Simulation summary

According to r²SCAN, Cs2CdCr4O14·2H2O [P-1] has a mean Bader basin volume (Cs) of 35.5 Å³, a mean Bader basin volume (Cd) of 14.7 Å³, a mean Bader basin volume (Cr) of 7.4 Å³, a mean Bader basin volume (O) of 18.2 Å³ and a mean Bader basin volume (H) of 1.8 Å³.
According to r²SCAN, SnBF4 [P21/c] has a mean Bader basin volume (Sn) of 25.1 Å³, a mean Bader basin volume (B) of 1.0 Å³ and a mean Bader basin volume (F) of 13.4 Å³.
According to r²SCAN, CaYIrO6 [P-31c] has a mean Bader basin volume (Ca) of 12.3 Å³, a mean Bader basin volume (Y) of 12.7 Å³, a mean Bader basin volume (Ir) of 10.1 Å³ and a mean Bader basin volume (O) of 14.7 Å³.
At the r2SCAN+rVV10 level, SmNa3Br6 [R-3] shows a mean Bader basin volume (Na) of 9.7 Å³, a mean Bader basin volume (Sm) of 18.1 Å³ and a mean Bader basin volume (Br) of 42.9 Å³.
According to r²SCAN, ZrNb2Al [Cmcm] has a mean Bader basin volume (Zr) of 17.7 Å³, a mean Bader basin volume (Nb) of 18.7 Å³ and a mean Bader basin volume (Al) of 21.0 Å³.
At the r2SCAN+rVV10 level, Y7NBr12 [R-3] shows a mean Bader basin volume (Y) of 16.2 Å³, a mean Bader basin volume (N) of 18.7 Å³ and a mean Bader basin volume (Br) of 34.7 Å³.
At the r²SCAN level, Ir3Sc2Si4 [Cmce] shows a mean Bader basin volume (Sc) of 10.6 Å³, a mean Bader basin volume (Ir) of 21.9 Å³ and a mean Bader basin volume (Si) of 12.4 Å³.
According to r2SCAN+rVV10, MgAg2Cl6 [P21/c] has a mean Bader basin volume (Ag) of 16.5 Å³, a mean Bader basin volume (Mg) of 5.5 Å³ and a mean Bader basin volume (Cl) of 28.1 Å³.
According to r²SCAN, Ta2WRh9 [P4/mmm] has a mean Bader basin volume (Ta) of 12.2 Å³, a mean Bader basin volume (W) of 13.1 Å³ and a mean Bader basin volume (Rh) of 14.9 Å³.
At the r²SCAN level, La3Zn9Ga2 [Immm] shows a mean Bader basin volume (La) of 22.4 Å³, a mean Bader basin volume (Zn) of 18.5 Å³ and a mean Bader basin volume (Ga) of 20.5 Å³.
At the r²SCAN level, CuCo2FeCr8S16 [R3m] shows a mean Bader basin volume (Cu) of 13.8 Å³, a mean Bader basin volume (Co) of 13.0 Å³, a mean Bader basin volume (Fe) of 12.4 Å³, a mean Bader basin volume (Cr) of 9.5 Å³ and a mean Bader basin volume (S) of 22.3 Å³.
At the r²SCAN level, InZn3Au12 [P4/mmm] shows a mean Bader basin volume (Au) of 18.6 Å³, a mean Bader basin volume (Zn) of 11.6 Å³ and a mean Bader basin volume (In) of 15.4 Å³.
At the r²SCAN level, Sn2NiSc3 [Pnma] shows a mean Bader basin volume (Sc) of 13.2 Å³, a mean Bader basin volume (Ni) of 18.7 Å³ and a mean Bader basin volume (Sn) of 34.3 Å³.
According to r²SCAN, Ni2AgTe3 [P-3m1] has a mean Bader basin volume (Ag) of 21.5 Å³, a mean Bader basin volume (Ni) of 13.2 Å³ and a mean Bader basin volume (Te) of 28.3 Å³.
At the r²SCAN level, In5Ba6N [R-3c] shows a mean Bader basin volume (Ba) of 32.9 Å³, a mean Bader basin volume (In) of 44.0 Å³ and a mean Bader basin volume (N) of 21.1 Å³.
According to r²SCAN, Cr8Ta3Hf [P3m1] has a mean Bader basin volume (Hf) of 13.2 Å³, a mean Bader basin volume (Ta) of 15.8 Å³ and a mean Bader basin volume (Cr) of 13.3 Å³.
According to r²SCAN, Zr3Ag2 [I4/mmm] has a mean Bader basin volume (Zr) of 20.4 Å³ and a mean Bader basin volume (Ag) of 21.0 Å³.
At the r2SCAN+rVV10 level, C18H26F12HgN2P2S2 [P-1] shows a mean Bader basin volume (N) of 7.4 Å³, a mean Bader basin volume (H) of 5.8 Å³, a mean Bader basin volume (Hg) of 28.2 Å³, a mean Bader basin volume (C) of 9.9 Å³, a mean Bader basin volume (P) of 2.1 Å³ and a mean Bader basin volume (S) of 28.5 Å³.
At the r²SCAN level, Rh2CoV3 [Cmmm] shows a mean Bader basin volume (V) of 10.0 Å³, a mean Bader basin volume (Co) of 13.6 Å³ and a mean Bader basin volume (Rh) of 17.1 Å³.
At the r²SCAN level, In2HgF2 [I4/mmm] shows a mean Bader basin volume (Hg) of 32.9 Å³, a mean Bader basin volume (In) of 23.1 Å³ and a mean Bader basin volume (F) of 13.7 Å³.
At the r2SCAN+U level, CoCaSr3O6 [R-3c] shows a mean Bader basin volume (Sr) of 16.2 Å³, a mean Bader basin volume (Ca) of 11.7 Å³, a mean Bader basin volume (Co) of 7.0 Å³ and a mean Bader basin volume (O) of 13.9 Å³.
At the r2SCAN+U level, U3RbO9 [Cmmm] shows a mean Bader basin volume (Rb) of 32.5 Å³, a mean Bader basin volume (U) of 14.8 Å³ and a mean Bader basin volume (O) of 17.4 Å³.
According to r²SCAN, BiRbO2 [C2/c] has a mean Bader basin volume (Rb) of 25.8 Å³, a mean Bader basin volume (Bi) of 25.6 Å³ and a mean Bader basin volume (O) of 17.1 Å³.
According to r²SCAN, Pd2Mg3Y2 [C2/m] has a mean Bader basin volume (Y) of 18.5 Å³, a mean Bader basin volume (Mg) of 10.7 Å³ and a mean Bader basin volume (Pd) of 40.9 Å³.
According to r2SCAN+U, sodium tetrachlorocobaltate (Na2CoCl4) [Pnma] has a mean Bader basin volume (Na) of 9.4 Å³, a mean Bader basin volume (Co) of 13.1 Å³ and a mean Bader basin volume (Cl) of 35.5 Å³.
At the r2SCAN+rVV10 level, CeTl2GeS4 [P2/m] shows a mean Bader basin volume (Tl) of 29.4 Å³, a mean Bader basin volume (Ce) of 18.6 Å³, a mean Bader basin volume (Ge) of 17.0 Å³ and a mean Bader basin volume (S) of 27.1 Å³.
At the r²SCAN level, NiCuBiS3 [P212121] shows a mean Bader basin volume (Bi) of 23.7 Å³, a mean Bader basin volume (Cu) of 13.0 Å³, a mean Bader basin volume (Ni) of 12.3 Å³ and a mean Bader basin volume (S) of 21.8 Å³.
According to r2SCAN+rVV10, Bi2Sr6PSe [P21/c] has a mean Bader basin volume (Sr) of 23.7 Å³, a mean Bader basin volume (Bi) of 69.1 Å³, a mean Bader basin volume (P) of 44.8 Å³ and a mean Bader basin volume (Se) of 44.1 Å³.
According to r²SCAN, In2Mg2Ca [I4/mmm] has a mean Bader basin volume (Ca) of 17.0 Å³, a mean Bader basin volume (Mg) of 9.3 Å³ and a mean Bader basin volume (In) of 48.6 Å³.
According to r²SCAN, IrRhY2 [Fm-3m] has a mean Bader basin volume (Y) of 14.0 Å³, a mean Bader basin volume (Rh) of 23.7 Å³ and a mean Bader basin volume (Ir) of 27.8 Å³.
According to r²SCAN, RhSr2BaO6 [P21/c] has a mean Bader basin volume (Ba) of 23.2 Å³, a mean Bader basin volume (Sr) of 17.1 Å³, a mean Bader basin volume (Rh) of 9.7 Å³ and a mean Bader basin volume (O) of 14.7 Å³.
At the r2SCAN+rVV10 level, ordered ReTe1.5Se0.5 [P-1] shows a mean Bader basin volume (Re) of 16.1 Å³, a mean Bader basin volume (Te) of 30.2 Å³ and a mean Bader basin volume (Se) of 25.7 Å³.